DFT results

r2SCAN meta-GGA run on CsYZnTe3 (space group No. 63), gallium on the zinc site, 1 out of 6 finished: lattice constant a = 4.469 Å, lattice constant b = 17.06 Å, lattice constant c = 11.73 Å, mean distance from the doped site to its 4 nearest neighbours = 2.769 Å, change in volume per atom = 0.857 %